Task: estimate the DFT-PBE result for a sheet of HfNbS4 (-2% biaxial strain in its plane).
Answer: density of states within about 0.2 eV of the Fermi energy 0.337 states/eV per atom

Task: estimate the rev-vdW-DF2 result for NaSn2As2 (sodium tin arsenide) in R-3m.
Answer: density of states within about 0.2 eV of the Fermi energy 0.337 states/eV per atom, isotropically averaged Drude plasma energy 2.798 eV, intraband plasma frequency ωp (E ∥ ab) 3.090 eV, bare c-axis plasma frequency ωp,c 2.094 eV, ρ0λ averaged over transport directions 32.13 10⁻¹⁶ Ω m² and in-plane ρλ product 27.42 10⁻¹⁶ Ω m²